DFT results

Crystal, Symmetry, Case, Functional, Remark, Result
InAlPSb, Pmm2, "+2.4% uniaxial strain along [001], other dimensions held", DFT (PBEsol), -, ⟨dNN⟩ 2.542 Å; minimum first-shell coordination distance d_min of Al 2.456 Å; maximum distance from Al to its first-shell neighbors 2.656 Å
GeSi2Sn, Pmm2, "biaxial ε∥ = +2%, (001) plane", PET-MAD-S 1.6 (machine-learned potential), -, lowest optical phonon frequency at Γ (imaginary shown as negative) 94.48 cm⁻¹
Ca2OS, P4/mmm, -, WC, -, calculated Eg^dir 2.198 eV
Ge2PdPt3Si2, Pm, "biaxial ε∥ = +0.75%, (010) plane", r2SCAN meta-GGA, -, mean atomic volume 15.8 Å^3/atom
CrGaGeMn5, Amm2, +5.4% shear deformation between [001] and [010], DFT-LDA, doubtful, net magnetization 0.64 Bohr magnetons per atom
LaPt2Zn, P4/mmm, -, PET-OMAD-S (machine-learned potential), -, c11 102.8 GPa; c12 117.5 GPa; c13 107.2 GPa; c33 223.2 GPa; c44 27.35 GPa
O8Si2SnTi, P3, "P3 configuration, 50% heteroatomic pairs", DFT (PBE), -, density 2.479 g/cm³; ⟨dNN⟩ 1.700 Å; lattice parameter a 5.365 Å; lattice parameter c 18.85 Å
EuO6SrTi2, Fm-3m, at 12 GPa, DFT (PBEsol), -, density of states at the Fermi level 0.400 states/eV per atom; spin polarization near the Fermi level 64.21 %; maximum spin magnetic moment on a single atom 6.457 μ_B
TiMoN2, P-3m1, -, r2SCAN meta-GGA, -, DOS near EF (about ±0.2 eV) 0.266 states/eV per atom
CdSe2Zn, P3m1, at 6 GPa, r2SCAN meta-GGA, without LO-TO splitting, top zone-centre optical mode 240 cm⁻¹
antiperovskite Ca3OSn, Pm-3m, "under biaxial strain of +1.5% in the (001) plane, other dimensions fixed", HSE06 hybrid DFT, -, calculated Eg^dir 0.378 eV
La2I3Br3, P-6, -, WC, -, calculated Eg^dir 2.658 eV
BaHf2O6Pb, P4/mmm, -, HSE06@PBE, -, calculated Eg^dir 4.983 eV
C5Pb6, C2/m, -, MS2, doubtful: it includes the strain energy of another functional's geometry, E_form 1.59 eV per atom
HfZr, P-6m2, "biaxial ε∥ = -3%, (0001) plane", r2SCAN meta-GGA, -, lattice parameter a 3.121 Å; lattice parameter c 5.205 Å; density 10.20 g/cm³; ⟨dNN⟩ 3.121 Å; minimum first-shell coordination distance d_min of Zr 3.121 Å; maximum distance from Zr to its first-shell neighbors 3.165 Å
Ge2Pb3Si, P3m1, -, DFT-LDA, -, mean atomic volume 28.8 Å^3/atom
PtSe2Te2Ti, P3m1, "under biaxial strain of +1.5% in the (0001) plane, other dimensions fixed", PBE+D3(BJ), -, E(ε) − E(0) 4.882 meV/atom; mean in-plane normal stress in the tension-positive convention 2.234 GPa
As4Ga5P, I-4m2, -, PET-MAD-S 1.6 (machine-learned potential), -, mean atomic volume 22.3 Å^3/atom
Ag2BaNbSb4, P4mm, -, PET-OMAD-S (machine-learned potential), -, c44 25.13 GPa
VO2, Pmc21, on the lattice of MnO2, DFT (PBE), -, DOS near EF (about ±0.4 eV) 0.736 states/eV per atom; maximum spin magnetic moment on a single atom 0.678 μ_B
CuAu-ordered Ga2PAs, P-4m2, -, PBE+D3(BJ), -, ΘD (elastic) 375.7 K
ZrGeN2, P4/mmm, -, DFT (PBE), -, DOS near EF (about ±0.2 eV) 0.392 states/eV per atom; average vF 6.711 10⁵ m/s
Hf2Zr3N5, C2/m, +2.4% biaxial strain in the (010) plane, PET-OMat-S (machine-learned potential), -, mean atomic volume 12.3 Å^3/atom
ClLuO, P4/nmm, -, r2SCAN meta-GGA, doubtful: it relaxed to a cell whose proportions differ from the given one's by over 8%, lowest optical phonon frequency at Γ (imaginary shown as negative) 76.81 cm⁻¹; average ε∞ 3.784; directionally averaged long-wavelength refractive index 1.945; birefringence Δn (ne − no) -0.132